Simulation summary

polar Pca2₁ phase of ZrO2 with 6.25 cat.% Bi and compensating vacancies on 1.56% of O sites, stress-free, one quasi-random Zr30Bi2O63 cell, uniform polarization reversal through the tetragonal structure
functional: DFT-LDA
remark: not checked against measurements
polarization switching barrier: 44.0 meV per formula unit
energy of the switched state relative to the initial state, with the dopant sites unchanged: 37.3 meV per formula unit
c-axis spontaneous polarization, half the polarization change on switching: 48.4 μC cm⁻²

Ir(111), with a quarter layer of O in fcc hollows (2×2), Si atom (bonded to 2 F, and to O and Ir of the surface) of intact adsorbed SiF2, coverage 0.98 per nm²
functional: r²SCAN ΔSCF on r²SCAN+rVV10 geometries
remark: not checked against measurements; a bond of the surface opens
Si 2p3/2 chemical shift from silicon bonded to 2 F in the free SiF2 molecule, vacuum-referenced by adding the adsorbate-free surface's work function: -3.97 eV
silicon 2p3/2 chemical shift (initial-state part, relative to silicon bonded to 2 F in SiF2 vapour, after adding the work function of the surface without adsorbates): -0.23 eV
Si 2p3/2 binding-energy shift due to final-state effects, relative to silicon bonded to 2 fluorine atoms in gaseous SiF2, after adding the work function of the surface without adsorbates: -3.74 eV

clean Si(001) 2×1 surface terminated by two atomic layers of Ge, reaction AsH3(g) → AsH2* + H* (dissociative adsorption) at the two atoms of one dimer (bare Ge and bare Ge), 2.36 nm² cell
functional: transition-state theory on r²SCAN+rVV10
remark: this method missed its lab check on barriers
base-10 logarithm of the per-site rate (s⁻¹, per free site) of barrier crossing from the gas at 1 Torr and 400 °C: 2.5
base-10 logarithm of the per-site rate (s⁻¹, per free site) of barrier crossing from the gas at 1 Torr and 600 °C: 2.5
base-10 logarithm of the per-site rate (s⁻¹, per free site) of barrier crossing from the gas at 1 Torr and 800 °C: 2.6
base-10 logarithm of the per-site rate (s⁻¹, per free site) of barrier crossing from the gas at 1 Torr and 1000 °C: 2.7
log k (base 10, s⁻¹) referenced to the adsorbed state, T = 400 °C: 7.0
log k (base 10, s⁻¹) referenced to the adsorbed state, T = 600 °C: 8.2

solid Ru(C5Me5)(CO)2Cl, molecular crystal, space group P21/c, 4 formula units per primitive cell
functional: r²SCAN+rVV10//rev-vdW-DF2
remark: the same calculation in rev-vdW-DF2 missed its lab check on differences between like compounds
E_sub (no ZPE or thermal corrections): 122.6 kJ mol⁻¹
ΔH_sub(298 K) estimated as ΔE_static − 2RT: 117.7 kJ mol⁻¹

cyclo[CH2CH2CH2CH2CH2CH2CH2CH] adsorbed on Cu(111)
functional: rev-vdW-DF2
total net Bader charge summed over the adsorbate atoms: -0.20 e
ΔWF on adsorption, 0.9 nm² per adsorbate: -0.73 eV
highest adsorbate normal-mode frequency (harmonic approximation): 2964 cm⁻¹

HfS2 (top)/GaS (bottom) bilayer with antiparallel alignment and AbbA CbA stacking, sites lettered from the bottom, anions in capitals, strained to a common lattice
functional: optB86b-vdW
remark: not checked against measurements
valence-band maximum (VBM) vs. vacuum above the slab: -6.289 eV
CBM vs. vacuum (top surface): -5.337 eV

Cs2AgAuCl6 (space group Fm-3m), r2SCAN structure
functional: DFT (PBEsol)
remark: without dispersion, so weakly bound layers or chains may lie too far apart
areal ballistic conductance for transport normal to the (001) plane: 0.177 ×10¹⁵ S/m²
areal ballistic conductance for transport normal to the (110) plane: 0.204 ×10¹⁵ S/m²
areal ballistic conductance for transport normal to the (111) plane: 0.208 ×10¹⁵ S/m²

Si(100)-(2×1), with one Cl on each dimer atom, etch step (*Si)2SiCl2 → the surface without it + SiCl2(g) (SiCl2 leaving; once the site has reacted with 1 Cl2), 1.18 nm² cell
functional: RPBE//r²SCAN+rVV10
remark: r2SCAN+rVV10 missed its lab check on barriers; includes the strain of a crowded layer
activation energy E_a: 0.53 eV
reverse barrier height referenced to the adsorbed products: 0.63 eV
overall barrier including desorption (largest rise from any state to a later one): 0.53 eV

amorphous SiO2 with a surface OH density of 4.1 nm⁻², surface O atom (bonded to Si, and to Si of the adsorbate; 0.4 Å below the adsorbate-free surface's top heavy atom; one of 2 alike) beside the adsorbed product of the step O-H* + O-SiPh(OMe)2* → (O)2SiPh(OMe)* + MeOH (earlier: SiPh(OMe)3 binds at O-H and loses OMe as MeOH), coverage 0.69 per nm²
functional: HSE06 ΔSCF on r²SCAN+rVV10 geometries
remark: its lab check passed, but had no case like this; one small patch, and a learned potential made the glass; the surface is metastable, as it has a lower form; the product may have lower forms
O 1s binding energy (referenced to the vacuum level of the adsorbate-free surface, calibrated to one measured line): 538.11 eV
ΔE_B(O 1s) relative to the substrate line: -0.06 eV

solid Zn4(OCH2tBu)4(Et)4, molecular crystal, space group P42/n, 2 formula units per primitive cell
functional: rev-vdW-DF2
average length of the Zn–C bonds: 1.965 angstrom
average length of the Zn–O bonds: 2.099 angstrom
shortest nonbonded H...H distance between molecules: 2.15 angstrom
minimum intermolecular C–H distance: 2.95 angstrom
shortest nonbonded C...C distance between molecules: 3.80 angstrom

BF3 on the (0001) surface of θ-TaN with a full NH layer in the positions of the next N, coverage 1.12 per nm², intact
functional: vdW-DF2
remark: an idealized termination; a bond of the surface opens
shortest B-N bond length between adsorbate and surface: 1.56 angstrom

germanium (100) surface in the 2×1 reconstruction with one chlorine atom at each end of every dimer, etch step (*Ge)2(*GeCl)GeCl + H2O(g) → (*Ge)2(*GeCl)Ge(OH) + HCl(g) (H2O replacing Cl), 1.28 nm² cell
functional: transition-state theory on HSE06-D3(BJ)//r²SCAN+rVV10
remark: r2SCAN+rVV10 missed its lab check on barriers; the products lie above the transition state
log10 reaction rate (s⁻¹ per free site, from gas, 1 Torr, 25 °C): -5.5
log10 reaction rate (s⁻¹ per free site, from gas, 1 Torr, 250 °C): -2.4
log10 reaction rate (s⁻¹ per free site, from gas, 1 Torr, 600 °C): -0.6
decadic logarithm of the barrier-crossing rate constant in s⁻¹ from the adsorbed state at 25 °C: -2.8
decadic logarithm of the barrier-crossing rate constant in s⁻¹ from the adsorbed state at 250 °C: 3.5
decadic logarithm of the barrier-crossing rate constant in s⁻¹ from the adsorbed state at 600 °C: 6.8

indium gallium zinc oxide (ZnInGaO4) (space group R3m), boron dopant on a gallium site (B_Ga), ordered model, neutral, averaged over directions
functional: PBEsol (partly with r²SCAN force constants) + T-matrix and Boltzmann transport
remark: the same calculation in r2SCAN missed its lab check; the real, disordered material conducts heat much less well
lattice thermal conductivity at 300 K for a defect concentration of 1 × 10¹⁷ cm⁻³: 23.2 W m-1 K-1
lattice thermal conductivity at 300 K for a defect concentration of 1 × 10¹⁸ cm⁻³: 23.2 W m-1 K-1
κ_L at 300 K with 1 × 10¹⁹ defects/cm³: 22.7 W m-1 K-1
phonon thermal conductivity at 300 K and a defect density of 1 × 10²⁰ cm⁻³: 19.4 W m-1 K-1
lattice thermal conductivity at 300 K for a defect concentration of 1 × 10²¹ cm⁻³: 11.6 W m-1 K-1

atomic F adsorbed on fluorinated anatase TiO2(001), with 4.7 terminal F per nm², coverage 0.78 per nm²
functional: HSE06-D3//r²SCAN+rVV10
remark: not checked against measurements; distant slab atoms move, so it may depend on the cell's size; the real surface's reconstruction is left out
energy of adsorption, negative when adsorption is favorable: -1.61 eV
E_ad referenced to 0.5 F2: -0.83 eV

YCoSi2 (yttrium cobalt silicide) (space group Cmcm), r2SCAN structure, axes c < a < b
functional: r²SCAN + Boltzmann transport with a constant mean free path
remark: not checked against measurements
three-axis average of the transverse orbital MR at a field-mean free path product of 100 T nm: 1.2 %
three-axis average of the transverse orbital MR at a field-mean free path product of 1000 T nm: 36 %
longitudinal orbital magnetoresistance Δρ/ρ at Bℓ = 100 T nm, averaged over three axes: 0.61 %
longitudinal orbital magnetoresistance Δρ/ρ at Bℓ = 1000 T nm, averaged over three axes: 15 %

bilayer SnSe2 at 0° twist with the stacking sequence AbC AbC, sites lettered from the bottom, anions in capitals
functional: rev-vdW-DF2
remark: not checked against measurements
in-plane rigid-layer mode frequency: 19.2 cm⁻¹
layer-breathing mode (LBM) frequency for rigid layers: 26.3 cm⁻¹

the reaction cyclo[CCCHCHCH]* → CCHCHCHC* on Si/Ti-terminated C54-TiSi2(131) (axes a < b < c)
functional: r²SCAN+rVV10//rev-vdW-DF2
remark: not checked against measurements
ΔE_rxn (species adsorbed separately): 0.45 eV

nitrogen-on-oxygen substitutional defect in amorphous indium-gallium-zinc oxide (In:Ga:Zn molar ratio of 1:2:1), at an O site originally bonded to Ga at 1.86 Å, In at 2.06 Å, In at 2.16 Å, Fermi level at the conduction band minimum, against ½N2 and ½O2
functional: HSE06 hybrid DFT
remark: a learned potential made the glass; not checked against measurements, and a related check on crystals missed; one site in one model; may include the glass's own relaxation
E_form, charge state +1: 5.72 eV
E_form, charge state -1: 3.93 eV

aqueous Ge-Si scission with HF2⁻ as the etching species (GeH(GeH3)2-SiH3 cluster for SiGe), 3 further explicit waters, etchant at 1 mol/L, direct path with no adduct
functional: r²SCAN-D4/SMD//B3LYP-D4
remark: this method missed its lab check
relative Gibbs energy of the pre-reactive complex (25 °C, separated reactants as zero): 31.4 kJ mol⁻¹
Gibbs energy with respect to the infinitely separated reactants of the intermediate with the bond cleaved and a new group attached to the centre at 25 °C: 180.7 kJ mol⁻¹
G_rel of TS2 (Ge–O forming, 2 × H transfer, 25 °C, zero at isolated reactants): 172.0 kJ mol⁻¹
relative Gibbs energy of the post-reaction complex (25 °C, separated reactants as zero): 37.6 kJ mol⁻¹

aluminum (Al) (space group Fm-3m), unsupported 1.15-nm-thick nanosheet with (111) faces, made, 5 atomic layers, with 7.3 O atoms/nm² adsorbed in an ordered layer on the top face, 300 K, current along [10-1]
functional: RPBE on rescaled r²SCAN geometries
remark: not checked against measurements
ballistic Landauer conductance per width: 12.9 G₀/nm
G_ballistic/A: 0.854 ×10¹⁵ S/m²
ballistic conductance per unit area relative to bulk: 0.592
σ/σ_bulk in the constant relaxation time approximation with τ = τ_bulk: 0.345
ballistic conductance normalised by that of the bare film for the same transport direction: 0.638

second transition state in the aqueous oxidation of the Si-Si bond of SiH(OH)-SiH2 in the ring SiH(OH)(SiH2)3 (a cluster model of amorphous silicon) by peracetic acid, 3 further explicit waters, etchant at 1 mol/L, multistep oxidation; at this point: Si-O forms, Si-Si breaks and O-O breaks
functional: ωB97M-V/SMD//B3LYP-D4
Wiberg bond index of the Si–Si bond to the leaving group: 0.81
q_IAO(central Si): 0.84 e
IAO charge on the leaving Si: 0.15 e

aqueous ligand substitution [TiF5(H2O)]²⁻ + F⁻ → [TiF6]³⁻ + H2O
functional: r²SCAN-D4/SMD//B3LYP-D4 with no outer waters
remark: the same calculation in ωB97M-V/SMD missed its lab check; the method's mean absolute error on like measurements is 8.8 log units
log K for binding at 25 °C: 6.6

insertion channel of the gas-phase SiH2 + SiH(CH3)3 reaction leading to CH3Si(CH3)2SiH3
functional: transition-state theory with Eckart tunneling on ωB97M-V//ωB97X-D3(BJ)
remark: this method missed its lab check on rates; in ωB97M-V at 300 °C it's limited by collisions, so only an upper bound; a lower saddle may exist; overstated, as the saddle lies below the reactants; may be far slower at low pressure
log10(k_∞/cm³ molecule⁻¹ s⁻¹) at 100 °C: -9.3
log10(k_∞/cm³ molecule⁻¹ s⁻¹) at 200 °C: -9.3
log10(k_∞/cm³ molecule⁻¹ s⁻¹) at 300 °C: -9.3
log10(k_∞/cm³ molecule⁻¹ s⁻¹) at 400 °C: -9.5

polar Pca2₁ phase of HfO2 with 6.25 cat.% Ca and compensating vacancies on 3.12% of O sites, (001) film at +2% biaxial strain, one quasi-random Hf30Ca2O62 cell, single domain, axis 1 the long one and 3 along the polarization as counted from fluorite
functional: r²SCAN+rVV10
remark: not checked against measurements
stiffness tensor element c44: 83 GPa
stiffness tensor element c55: 63 GPa
stiffness tensor element c66: 96 GPa

amorphous In-Zn oxide (In:Zn = 1:2), hydroxyl's O at interstitial H (charge -1; with two electrons trapped on metals)
functional: HSE06 on r²SCAN geometries
remark: such values missed their lab check; a learned potential made the glass; most sites may ionize in a larger cell; some sites include a lasting rearrangement of the glass; most sites are probably less stable than at charge +1
absolute value of C_Q(¹⁷O), averaged over 8 sites: 5.49 MHz
lower end of the range of ¹⁷O C_Q magnitudes across 8 sites: 3.74 MHz
¹⁷O C_Q magnitude (max of 8 sites): 6.61 MHz
1σ variation over 8 sites in the unsigned ¹⁷O NMR quadrupolar coupling C_Q: 1.10 MHz

tantalum arsenide (TaAs) (space group I41md), free-standing [110] nanowire (d = 1.28 nm), 36 atoms per repeat, as Ta18As18
functional: PBEsol on rescaled r²SCAN geometries
remark: not checked against measurements; partly reconstructed from the ideal cut
formation energy per atom relative to the parent bulk crystal at 0 K: 0.586 eV per atom
excess energy per unit nominal surface area at 0 K: 1.75 J m-2

hafnium mononitride (HfN) (space group Fm-3m), silver dopant on a hafnium site (Ag_Hf), rich limits set by the pure elements or spontaneous vacancies, ignoring other compounds
functional: PBEsol on r²SCAN geometries
remark: not checked against measurements
defect formation energy of dissolved Ag, Hf-rich chemical potentials, bulk Ag reference: 4.48 eV
defect formation energy of dissolved Ag, N-rich chemical potentials, bulk Ag reference: 2.58 eV

amorphous SiOₓ with x = 1.75 (modelled as Si40O70), one Ar atom, at one cell's bottleneck, in a ring of 7 Si and 6 O atoms, centred 2.44 Å from the nearest atom of the undisturbed glass, closest contact Ar to O 2.71 Å
functional: PBE0-D3(BJ) on r²SCAN+rVV10 geometries
remark: not checked against measurements; the glass is a bond-switching model
activation energy for permeation, from the gas phase to the top of the easiest path through the glass: 0.74 eV
activation energy for diffusion, from the most stable site to the top of the easiest path through the glass: 0.97 eV

amorphous In-Ga-Zn oxide (In:Ga:Zn = 1:4:1), Ga atom (neighbours O at 1.84, 1.85, 1.88 and 1.89 Å; nearest metal Ga at 3.14 Å; 4.55 Å from the defect) at an O vacancy (charge +1; the missing O was bonded to 1 In and 1 Ga; nearest metals Ga at 1.9 Å, In at 1.9 Å, Ga at 2.7 Å, Zn at 3.0 Å and Ga at 3.6 Å)
functional: HSE06 on r²SCAN geometries
remark: a learned potential made the glass; this form is never the stable one in HSE06
local s spin magnetization inside the PAW sphere: 0.002 electrons
n_p↑ − n_p↓ within the atomic PAW sphere: 0.002 electrons
d contribution to the atomic spin moment inside the PAW sphere: 0.001 electrons

TiN (100), bare, benzotriazole adsorbed, 1.16 nm² cell
functional: RPBE//r²SCAN+rVV10
remark: not checked against measurements
adsorption energy for molecular (undissociated) adsorption, negative if favorable: 0.22 eV

monoclinic ZrO2 (space group P21/c), N on O's site, charge +4, at a 3-fold site of O, C1 symmetry, local vibrational mode: the 2nd highest of 2, an asymmetric O-N-O stretch
functional: r2SCAN meta-GGA
remark: its lab check passed, but had no case like this
harmonic ¹⁴N → ¹⁵N isotope shift for the defect N atom: -18.7 cm⁻¹

β-Si3N4 (0001) surface with NH2 and NH densities of 6.0 and 6.0 nm⁻², respectively, reaction N-H* + N-SiH2Cl* → (N)2SiH2* + HCl (later ligand exchange; following N-H* + SiH2Cl2 → N-SiH2Cl* + HCl; the grafted Si is bonded to one NH of the surface), 1.50 nm² cell
functional: HSE06-D3(BJ)//r²SCAN+rVV10
remark: r2SCAN+rVV10 missed its lab check on barriers; may be largely strain
reaction barrier: 1.76 eV